Simulation summary

hybrid DFT (HSE06) run on TiMoAl₂(010) surface [No. 44], 8.4 Å thin film finished: density of states within about 0.2 eV of the Fermi level = 0.505 states/eV per atom
DFT (PBEsol) run on Mn3Al4 [I4/mmm] finished: density of states within about 0.4 eV of the Fermi level = 0.673 states/eV per atom, spin polarisation near the Fermi level = -34.58 %, largest spin moment on one atom = 0.942 μB
WC run on Ruddlesden-Popper Ba₂ZrO₄, Ag_Zr, 1/5 substitution finished: calculated widest gap near the Fermi level = 2.539 eV, calculated gap between filled and empty levels = 0.397 eV
r2SCAN+SOC run on SnSi₇Ge₈ [No. 38], neutral Sn_Si (site 3 of 4), 48-atom supercell, referenced to the pure elements (remark: doubtful: it includes the strain energy of another functional's geometry) finished: defect formation energy = 0.15 eV
hybrid DFT (HSE06) run on 6H-ZnS finished: calculated widest gap near the Fermi level = 3.426 eV, calculated gap between filled and empty levels = 3.426 eV [measured: band gap = 3.84 eV (6H)]
rMS-RPBEl run on ScMoO₂(101̄0) surface [No. 166], 4.4 Å thin film finished: work function = 3.70 eV
MS-PBEl run on Nb₂W₂S₃Se₅ [No. 6], neutral v_W (next to 2 S and 4 Se), supercell of 24 atoms finished: density of states within about 0.4 eV of the Fermi level = 0.304 states/eV per atom
DFT (PBEsol) run on Cd₃Al₂GaAs₃Se₃ [No. 8] finished: longitudinal speed of sound in a polycrystal = 4.353 km/s, transverse speed of sound in a polycrystal = 2.284 km/s, elastic Debye temperature = 259.4 K